{"compound": "Sn2Se7", "space_group": "P-31m", "method": "r²SCAN+rVV10", "ρ [g/cm³]": 5.68, "cohesive energy [eV atom⁻¹]": 3.10}
{"compound": "WAu2SiTe5", "space_group": "P-4m2, #115", "method": "r²SCAN+rVV10", "formation energy [eV atom⁻¹]": 0.23}
{"compound": "Al2ScN3", "space_group": "P3m1, #156", "method": "DFT (r2SCAN)", "maximum local magnetic moment [Bohr magnetons]": 0.35, "volume magnetization μ0M [T]": 0.01, "absolute value of the spin polarization at EF [%]": 64, "energy by which FM order is favored over the best competing order [meV per magnetic atom]": 8}
{"compound": "FeZrSb", "space_group": "F-43m, #216", "method": "DFT (r2SCAN)", "bulk modulus B [GPa]": 115}
{"compound": "IrOsTi3", "space_group": "P4mm, #99", "method": "DFT-PBEsol", "net magnetic moment μ [μ_B/atom]": 0.00}
{"compound": "BeLi2Si3", "space_group": "I-42d, #122", "method": "DFT (r2SCAN)", "ρ [g/cm³]": 2.00, "cohesive energy [eV atom⁻¹]": 3.54}
{"compound": "LaCo2As3", "space_group": "I4/mmm", "method": "r²SCAN+rVV10", "remark": "the magnetic order is undecided", "net magnetic moment μ [μ_B/atom]": 0.00}
{"compound": "AlN3", "space_group": "C2, #5", "method": "DFT (r2SCAN)", "volume [Å3/atom]": 67.1}
{"compound": "Co3V5Y", "space_group": "Pmmm, #47", "method": "DFT (r2SCAN)", "ρ [g/cm³]": 6.77, "energy relative to competing phases [meV per atom]": 45, "cohesive energy [eV atom⁻¹]": 4.73, "density of states at the Fermi level [per eV per atom]": 0.56}
{"compound": "CoBaTe3", "space_group": "P21/m, #11", "method": "DFT (r2SCAN)", "volume [Å3/atom]": 31.6}
{"compound": "Nb2TiO6", "space_group": "P42/mnm, #136", "method": "r²SCAN+U+rVV10", "volume [Å3/atom]": 11.5}
{"compound": "Zn4Ge5As6Te", "space_group": "F-43m, #216", "method": "DFT (r2SCAN)", "volume [Å3/atom]": 23.3}
{"compound": "VCuO3", "space_group": "R3c, #161", "method": "a test of r²SCAN+U's magnetic order (no splitting calculated)", "remark": "not an altermagnet", "HSE06 mean altermagnetic band splitting [eV]": 0.000}
{"compound": "LaThMo2O7", "space_group": "Imma", "method": "r²SCAN+U", "formation energy [eV atom⁻¹]": -3.01}
{"compound": "Sc3Fe3Si2B", "space_group": "P-62m", "method": "DFT (r2SCAN)", "ρ [g/cm³]": 4.65, "energy relative to competing phases [meV per atom]": 135, "cohesive energy [eV atom⁻¹]": 5.09, "density of states at the Fermi level [per eV per atom]": 0.42}
{"compound": "Hg2La", "space_group": "P63/mmc, #194", "method": "DFT (r2SCAN)", "formation energy [eV atom⁻¹]": -0.44}
{"compound": "B6S", "space_group": "Pbcm", "method": "r²SCAN+rVV10", "volume [Å3/atom]": 9.0}
{"compound": "Mn4CsAsS3", "space_group": "Cmcm, #63", "method": "hybrid DFT (HSE06)", "volume [Å3/atom]": 30.1}
{"compound": "Fe3MnCs4O8", "space_group": "C2, #5", "method": "hybrid DFT (HSE06)", "volume [Å3/atom]": 18.3}
{"compound": "Sr2YbTaO6", "space_group": "P21/c", "method": "DFT (r2SCAN)", "formation energy [eV atom⁻¹]": -3.38}
{"compound": "VNbSrNaO6", "space_group": "P21, #4", "method": "DFT (r2SCAN)", "net magnetic moment μ [μ_B/atom]": 0.10}
{"compound": "Cr2Tm2O7", "space_group": "P21, #4", "method": "r²SCAN+U", "remark": "4f moments left out; the magnetic order is undecided", "maximum local magnetic moment [Bohr magnetons]": 1.62, "volume magnetization μ0M [T]": 0.33, "energy by which FM order is favored over the best competing order [meV per magnetic atom]": 0.0}
{"compound": "NbZrTh2Sb2", "space_group": "Immm, #71", "method": "DFT-PBEsol", "formation energy [eV atom⁻¹]": -0.62}
{"compound": "GaSiAsO5", "space_group": "P1", "method": "r²SCAN+rVV10", "formation energy [eV atom⁻¹]": -2.19}
{"compound": "rubidium niobate (RbNbO3)", "space_group": "P63/mmc, #194", "method": "DFT (r2SCAN)", "computed smallest direct band-gap energy Eg,dir [eV]": 2.12}
{"compound": "WMnB", "space_group": "Fmmm", "method": "DFT (r2SCAN)", "formation energy [eV atom⁻¹]": -0.22}
{"compound": "Mn4Ti5", "space_group": "P-31m, #162", "method": "DFT-PBEsol", "G [GPa]": 56, "elastic modulus (E) [GPa]": 152}
{"compound": "Li5BeMn2N3S", "space_group": "Pc", "method": "DFT (r2SCAN)", "formation energy [eV atom⁻¹]": -0.82}
{"compound": "AlBeAsTe", "space_group": "R3m, #160", "method": "diffusion Monte Carlo on cohesion (with LDA's fixed nodes, against r²SCAN+rVV10)", "ΔE_coh (DMC − DFT) [eV atom⁻¹]": -0.22}
{"compound": "Y2MgSe4", "space_group": "C2/m", "method": "r²SCAN+rVV10", "bulk modulus B [GPa]": 49}
{"compound": "Ba2CuSe3", "space_group": "P21/c", "method": "hybrid DFT (HSE06)", "computed smallest direct band-gap energy Eg,dir [eV]": 1.98, "ρ [g/cm³]": 5.29}
{"compound": "Ni3HfB2", "space_group": "P6/mmm, #191", "method": "DFT (r2SCAN)", "ρ [g/cm³]": 10.08, "energy relative to competing phases [meV per atom]": 150, "cohesive energy [eV atom⁻¹]": 5.92, "density of states at the Fermi level [per eV per atom]": 0.60}